DFT results

HSE06 band edges on the r2SCAN+rVV10 line-up run on (001)-oriented polar orthorhombic Hf0.5Zr0.5O2 (space group Pca2_1) between short-circuited titanium-terminated TiN(111) electrodes, 8 cation planes thick, ordered alloy, at -2% biaxial strain, rock-salt TiN strained to fit the film, abrupt single-domain model, polarization counted from cubic fluorite (remark: this method missed its lab check) finished: electron barrier (interface that the polarization points away from) = 1.43 eV, electron barrier (interface that the polarization points toward) = 1.00 eV, hole barrier (interface that the polarization points away from) = 4.35 eV, hole barrier (interface that the polarization points toward) = 4.78 eV
LDA on r2SCAN+rVV10 geometries run on a shorted capacitor of polar (Pca21) Hf0.5Zr0.5O2 (001) between Mo(110) electrodes, 8 cation planes thick, ordered alloy, bcc Mo strained to fit the film, abrupt single-domain model, polarization counted from cubic fluorite, with 1/6 O removed for each outermost cation at its top interface, polarized toward the top interface (remark: the same calculation in HSE06 missed its lab check) finished: electron barrier (interface that the polarization points away from) = 1.35 eV, electron barrier (interface that the polarization points toward) = 1.21 eV, hole barrier (interface that the polarization points away from) = 2.65 eV, hole barrier (interface that the polarization points toward) = 2.78 eV
PBEsol on r2SCAN+rVV10 geometries run on zero-bias MIM junction of FE Hf0.5Zr0.5O2(001) (Pca2_1) with W(110) on both sides, abrupt-interface single-domain slab with 8 cation planes, ordered cation arrangement, film lattice imposed in plane on bcc W, zero of polarization at cubic fluorite, 1/2 H inserted at the top interface per topmost cation, P toward the top electrode (remark: the same calculation in HSE06 missed its lab check) finished: electron barrier (interface that the polarization points away from) = 1.37 eV, electron barrier (interface that the polarization points toward) = 1.50 eV, hole barrier (interface that the polarization points away from) = 2.68 eV, hole barrier (interface that the polarization points toward) = 2.55 eV
HSE06 band edges on the r2SCAN+rVV10 line-up run on tetragonal PbTiO3(001) film (space group P4mm) between two short-circuited IrO2-terminated SrIrO3(001) electrodes, single-domain PbO-terminated slab, 17 cation layers thick, cubic perovskite SrIrO3 constrained to the slab's in-plane lattice, abrupt contacts (remark: this method missed its lab check; a band edge is near the Fermi level in r2SCAN+rVV10, so carriers may spill into the film) finished: electron barrier (interface that the polarization points away from) = 1.72 eV, electron barrier (interface that the polarization points toward) = 0.62 eV, hole barrier (interface that the polarization points away from) = 1.18 eV, hole barrier (interface that the polarization points toward) = 2.28 eV
spin-polarized r2SCAN+rVV10 on geometries relaxed without spin run on tetragonal P4mm BaTiO3(001) slab between two Rh-terminated RhAl(001) contacts held at the same potential, 17 cation layers, BaO-terminated, CsCl-type RhAl strained to match the film, abrupt interfaces, single domain (remark: the same calculation in HSE06 missed its lab check; the electrode is strained by up to 5.7%) finished: electron barrier (interface that the polarization points away from) = 0.43 eV, electron barrier (interface that the polarization points toward) = 0.46 eV, hole barrier (interface that the polarization points away from) = 1.80 eV, hole barrier (interface that the polarization points toward) = 1.77 eV
RPBE on r2SCAN+rVV10 geometries run on a shorted capacitor of polar (Pca21) Hf0.5Zr0.5O2 (111) between Ru(0001) electrodes, 6 cation planes thick, ordered alloy, hcp Ru strained to fit the film, abrupt single-domain model, polarization counted from cubic fluorite, with 1/2 O removed and 1/2 N added for each outermost cation at its top interface, polarized away from the top interface (remark: the same calculation in HSE06 missed its lab check) finished: electron barrier (interface that the polarization points away from) = 1.49 eV, electron barrier (interface that the polarization points toward) = 1.83 eV, hole barrier (interface that the polarization points away from) = 2.64 eV, hole barrier (interface that the polarization points toward) = 2.31 eV
LDA on r2SCAN+rVV10 geometries run on short-circuited TiN(111)/wz-Al0.67Sc0.33N(0001)/TiN(111) heterostructure with each electrode terminated by its Ti plane, 8 cation planes thick, ordered alloy with zigzag chains of the rarer cation, rock-salt TiN strained to fit the film, abrupt single-domain model, with 1 N added for each outermost cation at its top interface, polarized toward the top interface (remark: the same calculation in HSE06 missed its lab check; the electrode is strained by up to 5.6%) finished: electron barrier (interface that the polarization points away from) = 0.45 eV, electron barrier (interface that the polarization points toward) = 1.70 eV, hole barrier (interface that the polarization points away from) = 2.39 eV, hole barrier (interface that the polarization points toward) = 1.14 eV
RPBE on r2SCAN+rVV10 geometries run on wurtzite-phase Al0.67Sc0.33N(0001) layer between two molybdenum (110) contacts held at the same potential, 8 cation planes thick, ordered alloy with zigzag chains of the rarer cation, bcc Mo strained to fit the film, abrupt single-domain model, with 2/3 N added for each outermost cation at its top interface, polarized away from the top interface (remark: the same calculation in HSE06 missed its lab check; an electrode reconstructed) finished: electron barrier (interface that the polarization points away from) = 1.59 eV, electron barrier (interface that the polarization points toward) = 1.20 eV, hole barrier (interface that the polarization points away from) = 1.29 eV, hole barrier (interface that the polarization points toward) = 1.67 eV
PBEsol on r2SCAN+rVV10 geometries run on wurtzite-phase AlN(0001) layer between two tungsten (110) contacts held at the same potential, monodomain ferroelectric 8 cation layers thick, bcc W strained to be commensurate with it, sharp interfaces (remark: the same calculation in HSE06 missed its lab check) finished: electron barrier (interface that the polarization points away from) = 1.67 eV, electron barrier (interface that the polarization points toward) = 2.49 eV, hole barrier (interface that the polarization points away from) = 2.57 eV, hole barrier (interface that the polarization points toward) = 1.76 eV
HSE06 band edges on the r2SCAN+rVV10 line-up run on (001)-oriented polar orthorhombic Hf0.5Zr0.5O2 (space group Pca2_1) between short-circuited boron-terminated TiB2(0001) electrodes, thickness = 8 cation planes, ordered alloy configuration, misfit strain applied to the AlB2-type TiB2 electrodes, abrupt interfaces and a single domain assumed, polarization w.r.t. nonpolar cubic fluorite (remark: this method missed its lab check) finished: electron barrier (interface that the polarization points away from) = 2.52 eV, electron barrier (interface that the polarization points toward) = 3.16 eV, hole barrier (interface that the polarization points away from) = 3.30 eV, hole barrier (interface that the polarization points toward) = 2.67 eV
LDA on r2SCAN+rVV10 geometries run on shorted PbTiO3-based FeCAP (P4mm phase, (001) orientation) with V(001) electrodes, thickness 17 cation planes, terminated by PbO, body-centered cubic vanadium strained to match the ferroelectric, abrupt junctions, single-domain state (remark: the same calculation in HSE06 missed its lab check; the electrode is strained by up to 7.9%; carriers spilled into the film in r2SCAN+rVV10, so barriers and fields reflect a pinned band edge, not the interface) finished: electron barrier (interface that the polarization points away from) = 0.00 eV, electron barrier (interface that the polarization points toward) = 0.03 eV, hole barrier (interface that the polarization points away from) = 1.66 eV, hole barrier (interface that the polarization points toward) = 1.64 eV
LDA on r2SCAN+rVV10 geometries run on short-circuited CoSi2(001)/Hf0.5Zr0.5O2(001)/CoSi2(001) capacitor with a ferroelectric Pca2_1 film and Si-terminated electrodes, 6 cation layers thick, ordered alloy, fluorite-type CoSi2 strained to match the film, abrupt interfaces, single domain, polarization referenced to cubic fluorite (remark: the same calculation in HSE06 missed its lab check; the electrode is strained by up to 5.1%; the film is so thin that its interfaces distort its middle) finished: electron barrier (interface that the polarization points away from) = 1.23 eV, electron barrier (interface that the polarization points toward) = 1.18 eV, hole barrier (interface that the polarization points away from) = 2.81 eV, hole barrier (interface that the polarization points toward) = 2.86 eV
spin-polarized r2SCAN+rVV10 on geometries relaxed without spin run on tetragonal PbTiO3(001) film (space group P4mm) between two short-circuited SrO-terminated SrRuO3(001) electrodes, 17 cation planes thick, ending in TiO2, cubic perovskite SrRuO3 strained to fit the film, abrupt single-domain model, with Zr in place of all the outermost cations at its top interface, polarized away from the top interface (remark: the same calculation in HSE06 missed its lab check; sensitive to spin; carriers spilled into the film in r2SCAN+rVV10, so barriers and fields reflect a pinned band edge, not the interface) finished: electron barrier (interface that the polarization points away from) = 0.79 eV, electron barrier (interface that the polarization points toward) = -0.32 eV, hole barrier (interface that the polarization points away from) = 1.18 eV, hole barrier (interface that the polarization points toward) = 2.29 eV
r2SCAN+rVV10 run on wurtzite-phase AlN(0001) layer between two silver (111) contacts held at the same potential, 8 cation planes in the film, lattice mismatch taken up by straining the fcc silver, sharp-interface monodomain model (remark: the same calculation in HSE06 missed its lab check; the electrode is strained by up to 5.3%; an electrode reconstructed) finished: electron barrier (interface that the polarization points away from) = 3.84 eV, electron barrier (interface that the polarization points toward) = 2.55 eV, hole barrier (interface that the polarization points away from) = 1.06 eV, hole barrier (interface that the polarization points toward) = 2.34 eV
PBEsol on r2SCAN+rVV10 geometries run on (0001)-oriented wurtzite-type AlN between Zr(0001) electrodes at zero bias, 8 cation planes thick, hcp Zr strained to fit the film, single domain (remark: the same calculation in HSE06 missed its lab check; an electrode reconstructed; an interface reacted) finished: electron barrier (interface that the polarization points away from) = 1.78 eV, electron barrier (interface that the polarization points toward) = 2.23 eV, hole barrier (interface that the polarization points away from) = 2.45 eV, hole barrier (interface that the polarization points toward) = 2.00 eV
r2SCAN+rVV10 run on (0001)-oriented wurtzite-type AlN between Ru(0001) electrodes at zero bias, 6 cation planes thick, hcp Ru strained to fit the film, abrupt single-domain model (remark: the same calculation in HSE06 missed its lab check; the film is so thin that its interfaces distort its middle; sensitive to the k-mesh) finished: electron barrier (interface that the polarization points away from) = 3.05 eV, electron barrier (interface that the polarization points toward) = 3.20 eV, hole barrier (interface that the polarization points away from) = 1.88 eV, hole barrier (interface that the polarization points toward) = 1.73 eV
LDA on r2SCAN+rVV10 geometries run on short-circuited Cu/o-Hf0.5Zr0.5O2/Cu heterostructure (polar Pca2_1 phase, all layers (111)-oriented), 6-cation-layer film, cation-ordered, fcc Cu electrodes strained to the film's lattice, monodomain, sharp interfaces, polarization referenced to the cubic fluorite phase (remark: the same calculation in HSE06 missed its lab check; the electrode is strained by up to 5.7%) finished: electron barrier (interface that the polarization points away from) = 1.39 eV, electron barrier (interface that the polarization points toward) = 1.26 eV, hole barrier (interface that the polarization points away from) = 2.58 eV, hole barrier (interface that the polarization points toward) = 2.72 eV
HSE06 band edges on the r2SCAN+rVV10 line-up run on wurtzite-phase Al0.67Sc0.33N(0001) layer between two platinum (111) contacts held at the same potential, 8 cation planes thick, ordered alloy with zigzag chains of the rarer cation, fcc Pt strained to fit the film, abrupt single-domain model, with Al in place of all the outermost cations at its top interface, polarized toward the top interface (remark: this method missed its lab check) finished: electron barrier (interface that the polarization points away from) = 2.08 eV, electron barrier (interface that the polarization points toward) = 2.26 eV, hole barrier (interface that the polarization points away from) = 2.07 eV, hole barrier (interface that the polarization points toward) = 1.90 eV
HSE06 band edges on the r2SCAN+rVV10 line-up run on CoAl(110)/Pca2_1-Hf0.5Zr0.5O2(001)/CoAl(110) heterostructure under short-circuit boundary conditions, thickness = 8 cation planes, ordered alloy configuration, misfit strain applied to the CsCl-type CoAl electrodes, abrupt interfaces and a single domain assumed, polarization w.r.t. nonpolar cubic fluorite (remark: this method missed its lab check; the electrode is strained by up to 6.9%; sensitive to spin) finished: electron barrier (interface that the polarization points away from) = 1.81 eV, electron barrier (interface that the polarization points toward) = 2.66 eV, hole barrier (interface that the polarization points away from) = 3.98 eV, hole barrier (interface that the polarization points toward) = 3.13 eV
LDA on r2SCAN+rVV10 geometries run on short-circuited NiSi2(111)/HfO2(111)/NiSi2(111) capacitor with a ferroelectric Pca2_1 film and Si-terminated electrodes, 6-cation-layer film, CaF2-type NiSi2 electrodes strained to the film's lattice, monodomain, sharp interfaces, polarization referenced to the cubic fluorite phase (remark: the same calculation in HSE06 missed its lab check; the electrode is strained by up to 6.5%) finished: electron barrier (interface that the polarization points away from) = 0.95 eV, electron barrier (interface that the polarization points toward) = 1.36 eV, hole barrier (interface that the polarization points away from) = 3.37 eV, hole barrier (interface that the polarization points toward) = 2.95 eV
PBEsol on r2SCAN+rVV10 geometries run on a shorted capacitor of polar (Pca21) Hf0.5Zr0.5O2 (111) between Ag(111) electrodes, 6 cation planes thick, ordered alloy, fcc Ag strained to fit the film, abrupt single-domain model, polarization counted from cubic fluorite (remark: the same calculation in HSE06 missed its lab check; the electrode is strained by up to 6.6%; an electrode reconstructed) finished: electron barrier (interface that the polarization points away from) = 1.48 eV, electron barrier (interface that the polarization points toward) = 0.83 eV, hole barrier (interface that the polarization points away from) = 2.54 eV, hole barrier (interface that the polarization points toward) = 3.19 eV
PBEsol on r2SCAN+rVV10 geometries run on shorted BaTiO3-based FeCAP (P4mm phase, (001) orientation) with Au(001) electrodes, 16 cation planes thick, ending in TiO2 below and BaO above, fcc Au strained to fit the film, abrupt single-domain model, polarized toward the top interface (remark: the same calculation in HSE06 missed its lab check; sensitive to the k-mesh; a band edge is near the Fermi level in r2SCAN+rVV10, so carriers may spill into the film) finished: electron barrier (interface that the polarization points away from) = 0.11 eV, electron barrier (interface that the polarization points toward) = 0.27 eV, hole barrier (interface that the polarization points away from) = 1.72 eV, hole barrier (interface that the polarization points toward) = 1.56 eV
PBEsol with a finer k-mesh on r2SCAN+rVV10 geometries run on RhAl(110)/Pca2_1-Hf0.5Zr0.5O2(001)/RhAl(110) heterostructure under short-circuit boundary conditions, thickness = 8 cation planes, ordered alloy configuration, misfit strain applied to the CsCl-type RhAl electrodes, abrupt interfaces and a single domain assumed, polarization w.r.t. nonpolar cubic fluorite (remark: the same calculation in HSE06 missed its lab check) finished: electron barrier (interface that the polarization points away from) = 1.40 eV, electron barrier (interface that the polarization points toward) = 1.73 eV, hole barrier (interface that the polarization points away from) = 2.65 eV, hole barrier (interface that the polarization points toward) = 2.33 eV
RPBE on r2SCAN+rVV10 geometries run on tetragonal P4mm PbTiO3(001) slab between two Ru-terminated RuAl(001) contacts held at the same potential, 17 cation layers, TiO2-terminated, CsCl-type RuAl strained to match the film, abrupt interfaces, single domain (remark: the same calculation in HSE06 missed its lab check; the electrode is strained by up to 8.0%; carriers spilled into the film in r2SCAN+rVV10, so barriers and fields reflect a pinned band edge, not the interface) finished: electron barrier (interface that the polarization points away from) = 0.53 eV, electron barrier (interface that the polarization points toward) = -0.28 eV, hole barrier (interface that the polarization points away from) = 1.22 eV, hole barrier (interface that the polarization points toward) = 2.02 eV